Simulation summary

With r2SCAN meta-GGA, we obtain for B2AsN (P-4m2, #115) (pressurized to 8 GPa) a lowest optical-branch frequency at the BZ center (negative for an imaginary mode) of 330.2 cm⁻¹.
With r2SCAN meta-GGA, we obtain for Mg3BN3 (P63/m) a lowest optical-branch frequency at the BZ center (negative for an imaginary mode) of 234.5 cm⁻¹, a direction-averaged lattice contribution to the thermal conductivity at 300 K of 13.93 W/m-K, a κ_lat ⊥ c at 300 K of 13.96 W/m-K and an average κL at 300 K (isotopically pure) of 14.35 W/m-K.
Calculations on Cu2RuW (Ama2, #40) with GGA-PBEsol yield a lowest optical-branch frequency at the BZ center (negative for an imaginary mode) of 85.14 cm⁻¹, a total EPC strength λ of 0.552 and an electronic mean free path ℓ at 300 K of 3.739 nm.
With GGA-PBEsol, we obtain for CuSrBaO2Se (I4/mmm, #139) (+1% (001) biaxial strain) a lowest optical-branch frequency at the BZ center (negative for an imaginary mode) of 82.14 cm⁻¹.
With r2SCAN meta-GGA, we obtain for CsCl-type CoTi (+3% (110) biaxial strain) a lowest optical-branch frequency at the BZ center (negative for an imaginary mode) of 213.9 cm⁻¹.
With r2SCAN meta-GGA, we obtain for CuIn2O4 (I4/mmm, #139) a lowest optical-branch frequency at the BZ center (negative for an imaginary mode) of -222.4 cm⁻¹.
With rVV10, we obtain for elemental bromine (Br) (Fmmm, #69) (pressurized to 2 GPa) a lowest optical-branch frequency at the BZ center (negative for an imaginary mode) of 45.86 cm⁻¹.
Calculations on Ag3Cs3P2 (R-3m, #166) with PET-OMat-S (machine-learned potential) yield a lowest optical-branch frequency at the BZ center (negative for an imaginary mode) of 30.08 cm⁻¹.
Calculations on ThCdNAs (R-3m) (-1.5% uniaxial strain along [11-20]) with HSE06 hybrid DFT yield a lowest optical-branch frequency at the BZ center (negative for an imaginary mode) of 64.49 cm⁻¹.
Calculations on TaSi (Cmcm, #63) with HISS yield a lowest optical-branch frequency at the BZ center (negative for an imaginary mode) of 153.8 cm⁻¹.
With GGA-PBEsol, we obtain for Sc2SiAl (Pmma) a lowest optical-branch frequency at the BZ center (negative for an imaginary mode) of 115.5 cm⁻¹.
Calculations on Ga3CoY2 (Cm, #8) with GGA-PBEsol yield a lowest optical-branch frequency at the BZ center (negative for an imaginary mode) of 76.91 cm⁻¹, a total EPC strength λ of 0.628 and an electronic mean free path ℓ at 300 K of 2.895 nm.